Computed values

Q: What does B2GP-PLYP-D3(BJ)//ωB97X-D3(BJ) give for the gas-phase dissociative electron attachment e⁻ + SiH2(SMe) → SiH2 + SMe⁻ (remark: not checked against measurements)?
A: The thermochemical threshold E_th(0 K) is 1.04 eV.

Q: What does B2GP-PLYP-D3(BJ)//ωB97X-D3(BJ) give for the gas-phase dissociative electron attachment e⁻ + AlHCl → AlCl + H⁻ (remark: not checked against measurements)?
A: The thermochemical threshold E_th(0 K) is 0.96 eV.

Task: estimate the r2SCAN-D4//ωB97X-D3(BJ) result for the reaction TiCl4(PH3)(g) + e⁻ → TiCl4⁺(g) + PH3(g) + 2e⁻ (remark: not checked against measurements).
Answer: thermochemical threshold E_th(0 K) 11.27 eV

Task: estimate the PBE0-D3(BJ)//ωB97X-D3(BJ) result for the gas-phase dissociative ionization e⁻ + AlH(OtBu) → Al(OtBu) + H⁺ + 2 e⁻ (remark: not checked against measurements).
Answer: thermochemical threshold E_th(0 K) 15.11 eV